First-principles data

Compound, Space group, System, Method, Remark, Result
CoRuZrSc, "P4mm, No. 99", "(100) plane strained biaxially by +2.4%, remaining dimensions unchanged", WC, -, density of states within about 0.2 eV of the Fermi level 0.451 states/eV per atom; mean Fermi velocity 3.243 10⁵ m/s
La2CuBiS5, Ima2, -, PBEsol, -, mean electron effective mass 0.55 m_e
ScY3O, "Pm-3m, No. 221", -, LDA, -, density of states within about 0.2 eV of the Fermi level 1.074 states/eV per atom
AlCu2Ti, "Fm-3m, No. 225", "ε_[110] = -3%, uniaxial", HSE06, -, "density of states within about 0.2 eV of the Fermi level 0.331 states/eV per atom; mean Fermi velocity 6.294 10⁵ m/s; energy relative to the unstrained cell 5.830 meV/atom; uniaxial stress, positive in tension -4.662 GPa"
ordered HfS0.5SeTe0.5, "P3m1, No. 156", -, rev-vdW-DF2, without LO-TO splitting, highest zone-center phonon frequency 286 cm-1
IrLiCs2Br6, "P-3m1, No. 164", -, PET-OMat-S (machine-learned potential), without LO-TO splitting, highest zone-center phonon frequency 243 cm-1
Ir3CoSb4S4, "R3, No. 146", -, r²SCAN, -, mean electron effective mass 0.50 m_e
AuPd2, Immm, on the lattice of AuAg2, r²SCAN, -, mean distance to the nearest neighbour 2.880 Å; mean distance from the Pd site to its 12 nearest neighbours 2.906 Å
In3SbP2As2, "Amm2, No. 38", -, LDA, -, density of states within about 0.2 eV of the Fermi level 0.274 states/eV per atom
BiAlSe, "P2_1/m, No. 11", -, r2SCAN+D3(BJ), -, volume 29.9 Å³/atom
InNi6W, "P4/mmm, No. 123", -, r²SCAN, -, density of states within about 0.2 eV of the Fermi level 0.810 states/eV per atom
Ag4Pt5, "I4/mmm, No. 139", -, LAK, doubtful: it includes the strain energy of another functional's geometry, formation energy 0.03 eV/atom